Computed values

## Ba2Zn2AsSbF2 (P4mm), -0.5% uniaxial strain along [100]
r²SCAN results
remark: doubtful: the k-mesh, or the interpolation on it, may be too coarse
lowest zone-center optical phonon frequency (negative if imaginary): -52.77 cm-1

## LiYSrSe3 (Cmcm)
HSE results
lowest zone-center optical phonon frequency (negative if imaginary): 43.42 cm-1

## ZrTe2 (R-3m)
optB88-vdW results
lowest zone-center optical phonon frequency (negative if imaginary): 93.42 cm-1

## Sc2Se3 (Pnma), +4.5% biaxial strain in the (001) plane
GGA-PBEsol results
lowest zone-center optical phonon frequency (negative if imaginary): 57.70 cm-1